{"compound": "two H sitting in one O vacancy of amorphous Ga-Zn oxide having Ga:Zn = 1:5", "system": "site-averaged", "method": "HSE06 + transition-state theory with r2SCAN prefactors", "remark": "a learned potential made the glass; not checked against measurements", "common logarithm of the jump frequency in s⁻¹ for the lowest-barrier H migration step among metal cations, charge state 0, at 100 °C": 4.2, "common logarithm of the jump frequency in s⁻¹ for the lowest-barrier H migration step among metal cations, charge state 0, at 250 °C": 6.8, "common logarithm of the jump frequency in s⁻¹ for the lowest-barrier H migration step among metal cations, charge state 0, at 400 °C": 8.2}
{"compound": "an interstitial H2 molecule in amorphous In-Ga-Zn oxide (In:Ga:Zn = 4:2:3)", "system": "mean over sites beside voids", "method": "HISS + transition-state theory with r2SCAN prefactors", "remark": "a learned potential made the glass; not checked against measurements", "log₁₀(k/s⁻¹) of the lowest-barrier H2 migration hop at 100 °C, q = 0": -8.1, "log₁₀(k/s⁻¹) of the lowest-barrier H2 migration hop at 250 °C, q = 0": -2.2, "log₁₀(k/s⁻¹) of the lowest-barrier H2 migration hop at 400 °C, q = 0": 1.1}
{"compound": "H-occupied O vacancy in amorphous In-Ga oxide with In:Ga = 1:2", "system": "site-averaged", "method": "HSE06 + transition-state theory with r2SCAN prefactors", "remark": "a learned potential made the glass; not checked against measurements", "common logarithm of the jump frequency in s⁻¹ for the lowest-barrier H migration step among metal cations, charge state +1, at 100 °C": -5.7, "common logarithm of the jump frequency in s⁻¹ for the lowest-barrier H migration step among metal cations, charge state +1, at 250 °C": -0.3, "common logarithm of the jump frequency in s⁻¹ for the lowest-barrier H migration step among metal cations, charge state +1, at 400 °C": 2.7}
{"compound": "(H2)_i in a-InZnO (In:Zn = 1:2)", "system": "averaged over void-adjacent sites", "method": "r2SCAN + transition-state theory", "remark": "a learned potential made the glass; not checked against measurements", "log₁₀(k/s⁻¹) of the lowest-barrier H2 migration hop at 100 °C, q = 0": -2.8, "log₁₀(k/s⁻¹) of the lowest-barrier H2 migration hop at 250 °C, q = 0": 1.6, "log₁₀(k/s⁻¹) of the lowest-barrier H2 migration hop at 400 °C, q = 0": 4.0}
{"compound": "H interstitial in amorphous In-Ga-Zn-O (In:Ga:Zn = 10:1:1)", "system": "site-averaged", "method": "HSE06 (relaxed in HSE06) + transition-state theory with r2SCAN prefactors", "remark": "a learned potential made the glass; not checked against measurements", "lg(k/s⁻¹) of the lowest-barrier H⁺ hop to a different O at 100 °C, charge state +1": 4.9, "lg(k/s⁻¹) of the lowest-barrier H⁺ hop to a different O at 250 °C, charge state +1": 7.2, "lg(k/s⁻¹) of the lowest-barrier H⁺ hop to a different O at 400 °C, charge state +1": 8.5}
{"compound": "two H sitting in one O vacancy of amorphous Ga-Zn oxide having Ga:Zn = 2:1", "system": "site-averaged", "method": "DD-PBE0 + transition-state theory with r2SCAN prefactors", "remark": "a learned potential made the glass; not checked against measurements", "lg of the lowest-barrier 2 metal–H → H2 rate in s⁻¹, 0 charge state, 100 °C": -6.1, "lg of the lowest-barrier 2 metal–H → H2 rate in s⁻¹, 0 charge state, 250 °C": -0.6, "lg of the lowest-barrier 2 metal–H → H2 rate in s⁻¹, 0 charge state, 400 °C": 2.4}
{"compound": "(H2)_i in a-GaZnO (Ga:Zn = 1:1)", "system": "averaged over void-adjacent sites", "method": "HISS + transition-state theory with r2SCAN prefactors", "remark": "a learned potential made the glass; not checked against measurements", "decimal logarithm of the per-second rate of the lowest-barrier step from H2 to a metal-bonded H plus a hydroxyl group at 100 °C, charge 0": 2.3, "decimal logarithm of the per-second rate of the lowest-barrier step from H2 to a metal-bonded H plus a hydroxyl group at 250 °C, charge 0": 5.0, "decimal logarithm of the per-second rate of the lowest-barrier step from H2 to a metal-bonded H plus a hydroxyl group at 400 °C, charge 0": 6.5}
{"compound": "interstitial H2 molecule in In2O3 (amorphous)", "system": "averaged over void-adjacent sites", "method": "HSE06 + transition-state theory with r2SCAN prefactors", "remark": "a learned potential made the glass; not checked against measurements", "log₁₀(k/s⁻¹) of the lowest-barrier H2 migration hop at 100 °C, q = 0": 1.6, "log₁₀(k/s⁻¹) of the lowest-barrier H2 migration hop at 250 °C, q = 0": 4.7, "log₁₀(k/s⁻¹) of the lowest-barrier H2 migration hop at 400 °C, q = 0": 6.5}
{"compound": "H interstitial in amorphous In-Ga-Zn-O (In:Ga:Zn = 1:2:1)", "system": "site-averaged", "method": "r2SCAN + transition-state theory", "remark": "a learned potential made the glass; not checked against measurements", "lg(k/s⁻¹) of the lowest-barrier H⁺ hop to a different O at 100 °C, charge state +1": 3.8, "lg(k/s⁻¹) of the lowest-barrier H⁺ hop to a different O at 250 °C, charge state +1": 6.4, "lg(k/s⁻¹) of the lowest-barrier H⁺ hop to a different O at 400 °C, charge state +1": 7.7}
{"compound": "interstitial H2 molecule in 5:1:6 amorphous In-Ga-Zn oxide (ratio In:Ga:Zn)", "system": "averaged over void-adjacent sites", "method": "DD-PBE0 + transition-state theory with r2SCAN prefactors", "remark": "a learned potential made the glass; not checked against measurements", "log₁₀(k/s⁻¹) of the lowest-barrier H2 migration hop at 100 °C, q = 0": -1.1, "log₁₀(k/s⁻¹) of the lowest-barrier H2 migration hop at 250 °C, q = 0": 2.9, "log₁₀(k/s⁻¹) of the lowest-barrier H2 migration hop at 400 °C, q = 0": 5.0}
{"compound": "(H2)_i in a-InZnO (In:Zn = 1:3)", "system": "averaged over void-adjacent sites", "method": "HISS + transition-state theory with r2SCAN prefactors", "remark": "a learned potential made the glass; not checked against measurements", "log₁₀(k/s⁻¹) of the lowest-barrier H2 migration hop at 100 °C, q = 0": 0.4, "log₁₀(k/s⁻¹) of the lowest-barrier H2 migration hop at 250 °C, q = 0": 3.9, "log₁₀(k/s⁻¹) of the lowest-barrier H2 migration hop at 400 °C, q = 0": 5.9}
{"compound": "interstitial hydrogen in amorphous indium gallium oxide (In:Ga = 1:5)", "system": "site-averaged", "method": "HSE06 (relaxed in HSE06) + transition-state theory with r2SCAN prefactors", "remark": "a learned potential made the glass; not checked against measurements; a larger cell would probably lower r2SCAN's barrier at some sites", "log10 k_hop(100 °C) in s⁻¹, minimum-E_a transfer of H from a metal cation to a lattice oxygen giving OH, charge state -1": -2.1, "log10 k_hop(250 °C) in s⁻¹, minimum-E_a transfer of H from a metal cation to a lattice oxygen giving OH, charge state -1": 2.3, "log10 k_hop(400 °C) in s⁻¹, minimum-E_a transfer of H from a metal cation to a lattice oxygen giving OH, charge state -1": 4.9}
{"compound": "interstitial H2 molecule in 1:4:1 amorphous In-Ga-Zn oxide (ratio In:Ga:Zn)", "system": "averaged over void-adjacent sites", "method": "HSE06 (relaxed in HSE06) + transition-state theory with r2SCAN prefactors", "remark": "a learned potential made the glass; not checked against measurements", "log₁₀(k/s⁻¹) of the lowest-barrier H2 migration hop at 100 °C, q = 0": -3.2, "log₁₀(k/s⁻¹) of the lowest-barrier H2 migration hop at 250 °C, q = 0": 1.3, "log₁₀(k/s⁻¹) of the lowest-barrier H2 migration hop at 400 °C, q = 0": 3.7}
{"compound": "single H atom trapped in an O vacancy in low-density amorphous InGaZnO4 (5.24 g cm⁻³)", "system": "site-averaged", "method": "HSE06 (relaxed in HSE06) + transition-state theory with r2SCAN prefactors", "remark": "a learned potential made the glass; not checked against measurements", "log10 k_hop(100 °C) in s⁻¹, minimum-E_a transfer of H from a metal cation to a lattice oxygen giving OH, charge state +1": -3.5, "log10 k_hop(250 °C) in s⁻¹, minimum-E_a transfer of H from a metal cation to a lattice oxygen giving OH, charge state +1": 1.3, "log10 k_hop(400 °C) in s⁻¹, minimum-E_a transfer of H from a metal cation to a lattice oxygen giving OH, charge state +1": 4.0}
{"compound": "interstitial H2 molecule in 1:3:2 amorphous In-Ga-Zn oxide (ratio In:Ga:Zn)", "system": "averaged over void-adjacent sites", "method": "r2SCAN + transition-state theory", "remark": "a learned potential made the glass; not checked against measurements", "log₁₀(k/s⁻¹) of the lowest-barrier H2 migration hop at 100 °C, q = 0": -1.0, "log₁₀(k/s⁻¹) of the lowest-barrier H2 migration hop at 250 °C, q = 0": 2.8, "log₁₀(k/s⁻¹) of the lowest-barrier H2 migration hop at 400 °C, q = 0": 4.9}
{"compound": "interstitial H in amorphous In-Ga oxide (In:Ga = 2:1)", "system": "mean over sites", "method": "DD-PBE0 + transition-state theory with r2SCAN prefactors", "remark": "a learned potential made the glass; not checked against measurements", "lg(k/s⁻¹) of the lowest-barrier H⁺ hop to a different O at 100 °C, charge state +1": 4.2, "lg(k/s⁻¹) of the lowest-barrier H⁺ hop to a different O at 250 °C, charge state +1": 6.7, "lg(k/s⁻¹) of the lowest-barrier H⁺ hop to a different O at 400 °C, charge state +1": 8.1}